Computed values

Task: estimate the HSE06 result for the H_i-Ta_Zr associate in baddeleyite (ZrO2) (charge -1, spin 1/2, about C1 symmetry, nucleus: Ta with 1 H at 1.81 Å and 7 O at 2.07 to 2.32 Å, part of the defect and with the most spin) (remark: transition-metal guests' couplings missed their lab check; the orbital term is left out, and may be large; the isotropic part lacks core polarization; in a test radical the isotropic part was over 25% off the all-electron value).
Answer: tantalum-181 axial hyperfine constant (A∥ − a)/2 -67.2 MHz

Q: What does r²SCAN on HSE06 geometries give for a Tc_Ti center in rutile TiO2 (charge +2, spin 1/2, about C2 symmetry, nucleus: O with 3 Ti at 1.87 to 2.00 Å, 4.6 Å from the atom with the most spin, mean of 4 alike)?
A: The ¹⁷O NQCC is 1.38 MHz and the site spin magnetisation (Voronoi-cell integration) is 0.002 electrons.

Task: estimate the r²SCAN with HSE06 band edges result for a Ge_Zn center in Zn4SeS3 (P-43m) (alloy with ordered site occupancies) (remark: a charge may not be stable).
Answer: zero-phonon transition energy for electron capture by the q = +1 defect 1.61 eV, relaxation energy for electron capture in charge state +1 0.55 eV, mean phonon energy ħω for electron capture at q = +1 32 meV, lower-bound estimate of the Huang–Rhys parameter S for electron trapping in charge state +1 17.2, classical barrier height Eb for radiationless electron capture at defect charge +1 0.50 eV and luminescence band width at 300 K for capture of an electron by the defect with charge +1 0.42 eV

Q: What does HSE06 at r²SCAN's lattice give for the V_C-N_C associate in zincblende SiC (3C polytype, charge -1, Cs symmetry, atom: the defect's N, with 3 Si as neighbours)?
A: The Einstein frequency along the stiffest axis (all other atoms fixed) is 722 cm-1.

Q: What does r²SCAN+rVV10 give for a 3-atom Ta cluster on monolayer MoSe2 (lowest flat-lying form)?
A: The shortest intracluster Ta–Ta distance is 2.58 Å, the shortest interatomic distance to Se in the surface is 2.46 Å, the cluster charge by Bader (QTAIM) partitioning is 2.01 e, the Hirshfeld-partitioned net spin moment on the supported cluster is 0.3 μB and the cluster–substrate binding energy excluding the relaxation of the detached cluster (positive = bound) is 4.84 eV.

Task: estimate the r²SCAN+rVV10 result for the etch step (*Ge)SiBr3 + HCl(g) → *GeH + SiBr3Cl(g) (HCl breaking the last Si-Ge back bond) on (111)-oriented germanium in which every top surface atom carries one H atom (periodic slab with a lateral area of 1.25 nm²) (remark: its k-points omit Γ, so the gap may be too wide).
Answer: highest occupied level of the slab relative to the vacuum level before reaction -4.95 eV, lowest unoccupied level of the slab relative to the vacuum level before reaction -3.46 eV and E_HOMO − E_vac of the slab (after the step, any gaseous product desorbed) -4.69 eV

Q: What does harmonic transition-state theory on rev-vdW-DF2 give for CH3CH2OH* + F* → CH3CH2O* + HF* on Pt(111) (remark: this method missed its lab check on barriers)?
A: The log10 of the reverse rate constant in s⁻¹ at 300 °C, per site at unit coverages is 10.9.

Q: What does r2SCAN give for GaSb (F-43m) (uniaxial tension along [111] superimposed on a constant hydrostatic tensile stress of 2 GPa, other stress components relaxed, stress and strain relative to the hydrostatic state)?
A: The transverse strain ε_[1-10] under an applied tensile strain of 13.8% is -0.9 %, the transverse strain ε_[1-10] under an applied tensile strain of 15% is -0.9 %, the transverse strain ε_[1-10] under an applied tensile strain of 15.6% is -0.9 %, the transverse strain ε_[1-10] under an applied tensile strain of 16.2% is -0.9 % and the transverse strain ε_[1-10] under an applied tensile strain of 17.5% is -0.8 %.

Task: estimate the G0W0@ωB97X-D3(BJ)//ωB97X-D3(BJ) result for gaseous 2-C5F8 (name: octafluoro-2-pentyne).
Answer: binding energy of the occupied level numbered 7 from the HOMO, degenerate sets counted once 17.7 eV

Task: estimate the r²SCAN ΔSCF on r²SCAN+rVV10 geometries result for a surface Co atom (bonded to 9 Co, and to Al of the adsorbate; 0.1 Å below the adsorbate-free surface's top heavy atom; one of 2 alike) beside the adsorbed product of the step AlCl3 → AlCl2* + Cl* on Co(0001) (clean surface) (at a coverage of 1.19/nm²) (remark: its lab check passed, but had no case like this; its calibration, in a metal, may not carry over; the product may have lower forms; about the mean of a spin-split line).
Answer: Co 2p3/2 core-level binding energy (CLBE, Fermi-level reference, aligned to one measured peak) 778.39 eV

Task: estimate the r²SCAN-D4//ωB97X-D3(BJ) result for the gas-phase ion-pair formation e⁻ + TeCl(SMe) → TeCl⁻ + SMe⁺ (rearranged) + e⁻ (remark: not checked against measurements).
Answer: thermochemical threshold at 0 K 7.95 eV

Q: What does HISS give for the O_i-V_Si associate in zincblende SiGe (ordered alloy, total magnetic moment 1 μB for q = -1 and 0 μB for q = -2) (remark: the same atoms are lower as another defect; from an extrapolated curve; such barriers missed their lab check, and real ones can be far lower)?
A: The ΔEb for hole capture, q = -2 (classical, from potential energy curves along the configuration coordinate) is 1.57 eV.

Q: What does RPBE//r²SCAN+rVV10 give for the ligand transfer F* + Al(C2H5)3 → C2H5* + AlF(C2H5)2, which hands C2H5 to a top Al atom (originally bonded to 4 F and 2 O) on amorphous form of AlOF (lateral cell area of 1.39 nm²) (remark: not checked against measurements; one site of one small amorphous model; the starting site has a lower form)?
A: The energy of the most stable bound state found, relative to the separated reactants is -0.67 eV and the ΔE from the most strongly bound state found to the isolated products is 0.77 eV.

Task: estimate the r2SCAN result for diffusion of the interstitial B along the coincidence interface of tetragonal MoSi2(110) with Ta-terminated WC-type TaN(0001) (matched at 4:9 surface cells, rotated by 0.1°, TaN strained by 2.8% and 2.5%) (remark: this method missed its lab check; an idealized interface).
Answer: energy barrier to migration along [-111] 1.92 eV, migration energy in the plane, orthogonal to [-111] 2.43 eV, migration barrier along the easiest direction, referenced to bulk -0.23 eV and migration barrier in the easiest direction minus the bulk's, plus the segregation energy -2.07 eV

Task: estimate the DD-r²SCAN result for W on Hf's site next to a vacancy of O in monoclinic HfO2 (P21/c) (on the O site with 3 Hf neighbours at a mean 2.08 Å, net spin 3 μB at charge -1 and 2 μB at charge -2) (remark: the spin is unsure; the carrier changes its orbital on the way; such barriers missed their lab check, and real ones can be far lower).
Answer: nonradiative electron capture barrier in the Marcus approximation, charge state -1 before capture 0.00 eV

Task: estimate the PBEsol on r²SCAN geometries result for Rh diffusing by the vacancy mechanism in TiSi2 (Cmcm) (Ti-site substitution plus Ti vacancy, a < c < b cell convention) (remark: the same calculation in r2SCAN missed its lab check).
Answer: Ea for diffusion at constant cv 4.17 eV

Task: estimate the ωB97M-V/C-PCM//B3LYP-D4 result for the reaction of F⁻ with the Si(SiH3)3–Br cluster model of halogen-etched Si that breaks the Si–Br bond in water (1 M etchant, no further explicit water, direct path not via an adduct) (remark: this method missed its lab check; with so few waters the separated reactants lie too high, so the etchant seems too reactive).
Answer: relative Gibbs energy of the pre-reactive complex (25 °C, separated reactants as zero) 16.2 kJ/mol and Gibbs energy ΔG of the post-reactive complex relative to the reactants at infinite separation (25 °C) -133.5 kJ/mol

Task: estimate the CCSD(T)//ωB97X-D3(BJ) result for the gas-phase dissociative electron attachment e⁻ + Ti(allyl)Cl3 → TiCl3⁻ + allyl (remark: not checked against measurements; a large triples correction).
Answer: thermochemical threshold at 0 K 0.07 eV

Task: estimate the r2SCAN result for a C_i center in Zr (P6_3/mmc) (lowest-energy site, C coordinated by 6 Zr, C from CH4 with H2 released) (remark: this method missed its lab check on heats of solution).
Answer: E_sol (no ZPE) -0.63 eV and dissolution energy including zero-point vibrational energy -1.20 eV

Task: estimate the rev-vdW-DF2 result for PCH3 adsorbed on Al/Cu-terminated θ-CuAl2(101).
Answer: q_Bader(ads) -1.04 e, ΔΦ (after minus before adsorption) at one adsorbate per 1.41 nm² -0.31 eV and wavenumber of the stiffest harmonic adsorbate mode 3042 cm-1

Q: What does transition-state theory with Eckart tunneling on PBE0-D3(BJ)//ωB97X-D3(BJ) give for the gas-phase abstraction Sc(Me-amd)3 + OH → Sc(CH3NC(CH2)NCH3)(Me-amd)2 + H2O (Me-amd: N,N'-dimethylacetamidinate) (remark: not checked against measurements; overstated, as the saddle lies below the reactants)?
A: The log₁₀ of the second-order rate constant (cm³ molecule⁻¹ s⁻¹) in the infinite-pressure limit at 100 °C is -10.6, the log₁₀ of the second-order rate constant (cm³ molecule⁻¹ s⁻¹) in the infinite-pressure limit at 200 °C is -11.3, the log₁₀ of the second-order rate constant (cm³ molecule⁻¹ s⁻¹) in the infinite-pressure limit at 300 °C is -11.7 and the log₁₀ of the second-order rate constant (cm³ molecule⁻¹ s⁻¹) in the infinite-pressure limit at 400 °C is -12.0.

Q: What does PBEsol on rescaled r²SCAN geometries give for interstitial C paired with Mg substituting for Mo in Mo (Im-3m) (108-site supercell, pair separation 3.50 Å, 2 common host neighbors, C coordinated by 6 Mo) (remark: not checked against measurements; the interaction reaches far, so further shells and periodic images may matter)?
A: The binding energy Eb (positive values indicate an attractive interaction) is 0.232 eV.

Q: What does HSE06 at r²SCAN's lattice give for the V_N-B_Al associate in 2H-AlN (charge +1, Cs symmetry, local vibrational mode: the highest of 2) (remark: may lie within the host's longitudinal optical band)?
A: The mode frequency (harmonic) is 978 cm-1.

Q: What does r²SCAN+rVV10 give for F-substituted rutile SnO2(110) (initially bare, 7.0 O/nm² replaced, 2 F per O) (lateral cell area of 1.29 nm²) (remark: a rebuilt layer, which a real surface needn't reach; sensitive to the slab's thickness)?
A: The average Bader charge, before surface modification, on surface Sn atoms that receive 2 added F is 2.55 e, the post-modification mean Bader charge of surface Sn bound to 2 added F is 2.68 e, the mean Sn–O back-bond length before modification, for back bonds that stay intact, surface Sn bonded to 2 of the added F is 2.084 Å and the dbb(Sn–O), mean over intact back bonds, after modification, surface Sn bonded to 2 added F is 2.047 Å.

Task: estimate the RPBE//r²SCAN+rVV10 result for the etch step (*NH)2(*O)Si(OH) + HF(g) + NH3(g) → (*NH)(*O)SiF(OH) + *NH2 + NH3(g) (HF breaking the Si-N back bond, with NH3 as the proton's relay) on amorphous Si2N2O surface bearing 1.7 NH2 groups, 3.4 OH groups and 3.4 NH groups per square nanometer (reacting Si: initial d(Si-O) = 1.62, 1.66 Å, d(Si-N) = 1.70, 1.73 Å, 1.73 Å bond broken, 1.18 nm² supercell) (remark: r2SCAN+rVV10 missed its lab check on barriers; a higher saddle may lie on the way; its edge-sharing tetrahedra may be unusually reactive; one patch of a glass that a learned potential made; one site of one small amorphous model; the surface is metastable, as it has a lower form).
Answer: energy of the transition state with respect to the infinitely separated reactants 0.45 eV and reverse barrier from the adsorbed products 0.97 eV

Task: estimate the HSE06 on r²SCAN geometries result for an In atom (bonded to 5 O at 2.07 to 2.28 Å) in amorphous In-Ga-Zn oxide (In:Ga:Zn = 3:1:1) (defect-free, quenched sample 5) (remark: such values missed their lab check, which had only other elements; a learned potential made the glass).
Answer: indium-115 quadrupolar coupling C_Q 181 MHz

Task: estimate the r²SCAN+rVV10 result for a free-standing (0001) film of 7 cation layers cut from wurtzite (P63mc) GaN (2×2 cell, with 3 × (OH⁻ added on the positive face and H⁺ added on the negative face), doped with 1 Sc for Ga per 35 Å² cell, dopants in the outermost cation layer at the polarization's positive face) (remark: not checked against measurements).
Answer: average bond-vector change from doping in cation layer 1, counting from the positively polarized face 0.14 Å, average bond-vector change from doping in cation layer 2, counting from the positively polarized face 0.04 Å, average bond-vector change from doping in cation layer 3, counting from the positively polarized face 0.01 Å, average bond-vector change from doping in cation layer 4, counting from the positively polarized face 0.00 Å, average bond-vector change from doping in cation layer 5, counting from the positively polarized face 0.00 Å and average bond-vector change from doping in cation layer 6, counting from the positively polarized face 0.00 Å

Q: What does r2SCAN give for interstitial hydrogen near the HfO2/Ge(001) heterointerface (0.4 Å into the Ge from interface 2, the lower (001) face of Ge against HfO2, bonded to 1 O at charge +1, bonded to 1 O at charge -1, Fermi level at the VBM of Ge, against H2 molecules) (remark: one site in one model; its rebonding leaves an atom further out short of a bond; not checked against measurements)?
A: The E_f (q = 0) is 1.53 eV.

Q: What does r2SCAN give for a H_i center in HfB2 (P6/mmm) (H absorbed from H2 gas into its preferred site, coordinated to 1 B) (remark: not checked against measurements)?
A: The E_sol (no ZPE) is 1.73 eV and the dissolution energy including zero-point vibrational energy is 1.86 eV.

Task: estimate the r2SCAN result for an As dangling bond (backed by two Ga and one As) with added NH2 near the interface of Al2O3 on As-terminated GaAs(001) (1.2 Å into the GaAs from interface 2, the lower As-terminated (001) face of GaAs against Al2O3) (remark: one site in one model; shallow levels aren't counted; a lower structure may be missing; the passivant also bonds to other atoms).
Answer: sole stable charge state within the GaAs band gap 0.00 e

Q: What does DD-PBE0 on HSE06 geometries give for C on Si's site next to Ti on Si's site in beta-Si3N4 (P63/m) (charge -1, spin 1/2, about Cs symmetry, nucleus: Si with 4 N at 1.71 to 1.73 Å, 3.15 Å from the atom with the most spin)?
A: The site spin magnetisation (Voronoi-cell integration) is 0.004 electrons.

Q: What does r2SCAN give for an In atom (bonded to 5 O; 2.56 Å from the defect) at interstitial H (charge +1; as a hydroxyl; nearest metals In at 2.6 Å, Ga at 2.6 Å, Ga at 2.7 Å, In at 2.9 Å and In at 2.9 Å) in amorphous In-Ga-O with In:Ga = 3:1 (remark: not checked against measurements; a learned potential made the glass; without the cell's charged background, about 0.2 eV higher per unit of positive charge; with the core hole its sign may differ)?
A: The In 1s BE shift (initial state only) vs. mean In BE of the defect-free film is -0.01 eV and the ΔEB(In 1s, initial state) with respect to the same site in the defect-free cell is 0.32 eV.